Calculated properties

Crystal  Symmetry  Case  Theory  Remark  Result
pyrite-type SiP2  Pa-3  -  rev-vdW-DF2  not checked against measurements  ΔG$_f$(200 °C) in the harmonic approximation, relative to solid Si and black P -0.137 eV per atom; ΔG$_f$(300 °C) in the harmonic approximation, relative to solid Si and black P -0.135 eV per atom; ΔG$_f$(400 °C) in the harmonic approximation, relative to solid Si and black P -0.132 eV per atom
pair of neutral Tc and In atoms in vacuum  -  lowest-energy state found, with respect to the isolated atoms  scalar-relativistic r²SCAN  not checked against measurements; r2SCAN's free Tc atom has a configuration that isn't the lowest in CCSD(T)  interaction energy ΔE$_{int}$ at 1.1 Å 150.3 eV; interaction energy ΔE$_{int}$ at 1.2 Å 99.49 eV; interaction energy ΔE$_{int}$ at 1.3 Å 66.11 eV; interaction energy ΔE$_{int}$ at 1.4 Å 44.11 eV; interaction energy ΔE$_{int}$ at 1.5 Å 29.11 eV; interaction energy ΔE$_{int}$ at 1.6 Å 18.91 eV
NH$_2$ on bare TiO$_2$ anatase (101)  -  molecular adsorption, coverage 0.86 nm⁻²  RPBE-D3//r²SCAN+rVV10  not checked against measurements  E$_{ads}$ (negative for stable adsorption) -0.91 eV
clean AlN(10$\bar{1}$0) surface  -  surface Al atom (bonded to 3 N, and to Br of the adsorbate; 0.1 Å below the adsorbate-free surface's top heavy atom) beside intact adsorbed HBr, at a coverage of 1.08/nm²  r²SCAN ΔSCF on r²SCAN+rVV10 geometries  its lab check passed, but had no case like this; at best metastable, as a reacted form is lower  Al 2p3/2 CLS relative to the substrate component 0.66 eV; Al 2p3/2 core-level shift excluding final-state screening, relative to the same line of the substrate 0.55 eV; ΔBE_final(Al 2p3/2) vs. substrate peak 0.11 eV